Calculated properties

Task: estimate the PBEsol result for a (110)-oriented surface of Ir2Lu5 (C2/c, No. 15) (11.6 Å thick).
Answer: WF 3.2 eV

Task: estimate the r²SCAN result for Ti3FeAl3Si2 (P31m).
Answer: density of states within about 0.4 eV of the Fermi energy 0.693 states/eV per atom

Task: estimate the r²SCAN+SOC result for Sc5Sb4Se (Immm, No. 71) (remark: doubtful: it includes the strain energy of another functional's geometry).
Answer: E_form -1.3 eV/atom

Q: What does PBEsol give for Ga4InAs4Sb (Imm2, No. 44)?
A: The lowest ω_opt(Γ) (< 0 if imaginary) is 45.93 cm^-1.

Q: What does MACE-MPA-0 (machine-learned potential) give for Ba3Ru2O7 (I4/mmm)?
A: The E_form is -2.0 eV/atom.

Task: estimate the r²SCAN result for a neutral Pd-on-Sn antisite in PdSn2 (Fm-3m) (24-atom cell).
Answer: mean outward relaxation of the nearest neighbours around the defect 0.097 angstrom and largest host-atom relaxation distance 0.183 angstrom

Q: What does PBEsol give for an As-on-O substitution (site 3 of 3) in hexagonal perovskite Ta4Ba5O15 (1 out of 15) (remark: doubtful)?
A: The total magnetization of the cell is 0.125 μB and the largest on-site spin moment is 0.054 μB.

Q: What does r²SCAN give for neutral Li in an interstitial position in AlIn7P8 (Fmm2, No. 42) (periodic cell with 32 atoms)?
A: The largest host-atom relaxation distance is 0.083 angstrom.